Calculated properties

## BaY$_2$O$_4$ (Pnma), O-site vacancy ($\mathrm{V_{O}}$), 4c site (0.07, 0.25, 0.57)
DD-RSH-CAM results
remark: further charges may be stable
transition level above valence band (+2/+1): 3.96 eV
transition level below conduction band (+2/+1): 2.21 eV
transition level above valence band (+1/0): 5.16 eV
transition level below conduction band (+1/0): 1.01 eV

## Si$_2$Se (Cmcm), F substitutional on Se ($\mathrm{F_{Se}}$)
HSE results
transition level above valence band (0/-1): 0.50 eV
transition level below conduction band (0/-1): 0.00 eV

## thortveitite-type Mg$_2$P$_2$O$_7$, O self-interstitial ($\mathrm{O_{i}}$)
r2SCAN with HSE06 band edges results
transition level above valence band (-1/-2): 2.98 eV
transition level below conduction band (-1/-2): 4.51 eV

## LaZnSbO (P4/nmm), Al on Zn's site
r2SCAN with HSE06 band edges results
transition level above valence band (+1/0): 0.58 eV
transition level below conduction band (+1/0): 0.00 eV

## InAl$_4$Sb$_5$ (Imm2), Sb antisite on the In site ($\mathrm{Sb_{In}}$)
HSE results
remark: further charges may be stable
transition level above valence band (+2/+1): 0.37 eV
transition level below conduction band (+2/+1): 1.23 eV
transition level above valence band (+1/0): 0.75 eV
transition level below conduction band (+1/0): 0.85 eV
transition level above valence band (0/-2): 1.58 eV
transition level below conduction band (0/-2): 0.02 eV

## corundum (Al$_2$O$_3$), defect pair of an Y substitutional on Al and a N substitutional on O ($\mathrm{Y_{Al}}$–$\mathrm{N_{O}}$)
PBE0 results
transition level above valence band (+1/0): 2.18 eV
transition level above valence band (0/-1): 3.67 eV

## chalcopyrite InAlAs$_2$, As-site vacancy ($\mathrm{V_{As}}$)
DD-RSH-CAM results
remark: further charges may be stable
transition level above valence band (+3/+1): 0.14 eV
transition level below conduction band (+3/+1): 1.65 eV
transition level above valence band (+1/-1): 1.34 eV
transition level below conduction band (+1/-1): 0.46 eV

## HgIn$_4$As$_4$Se (R3m), Se-site vacancy ($\mathrm{V_{Se}}$)
r2SCAN+rVV10 with HSE06 band edges results
remark: further charges may be stable
transition level above valence band (+2/0): 0.14 eV
transition level below conduction band (+2/0): 0.16 eV